First-principles data

gaseous AsH(NEt2)2⁺, doublet, cation of: bis(diethylamino)arsine | ωB97X-D3(BJ) | lowest Hirshfeld spin population on one diethylamido ligand: 0.01 | highest Hirshfeld spin population on one diethylamido ligand: 0.87